## amorphous InGaZnO_x (In/Ga/Zn molar ratio 1/1/2), O atom (bonded to 1 Ga and 3 Zn; 3.34 Å from the defect) at interstitial H (charge +1; as a hydroxyl; nearest metals Zn at 2.2 Å, Zn at 2.4 Å, Zn at 2.5 Å, Ga at 2.5 Å and In at 2.7 Å)
r2SCAN results
remark: such values missed their lab check; a learned potential made the glass
¹⁷O quadrupolar coupling constant C_Q: -0.82 MHz
EFG tensor asymmetry: 0.66

## unsupported 6-cation-layer ZrO2 (100) slab cleaved from the tetragonal P42/nmc phase, indexed on a 3.6 × 3.6 × 5.2 Å cell, bare
r2SCAN+rVV10 results
remark: not checked against measurements; the film left that phase as it relaxed, and what it became depends on the search
separation of cation layers 1 and 2 (layer 1 outermost, mean of the two faces): 1.151 Å
separation of cation layers 2 and 3 (layer 1 outermost, mean of the two faces): 2.518 Å
separation of cation layers 3 and 4 (layer 1 outermost, mean of the two faces): 1.265 Å

## decomposition of surface-bound N2H4 to surface-bound NH2NH and H on Rh(111) with 4.0 coadsorbed Cl atoms per nm², 1.01 nm² cell
rev-vdW-DF2 results
remark: this method missed its lab check on clean surfaces' barriers
activation barrier relative to the adsorbed reactant: 1.04 eV
Ea,rev (from separately adsorbed products): 0.99 eV
ΔETS relative to the clean surface (gas-phase reference for both): 0.14 eV

## gas-phase dissociative ionization e⁻ + PdCpF → PdCp + F⁺ + 2 e⁻
r2SCAN-D4//ωB97X-D3(BJ) results
remark: not checked against measurements; a ground state's spin is unsure; a structure keeps a stray imaginary mode
0 K thermochemical threshold energy: 21.67 eV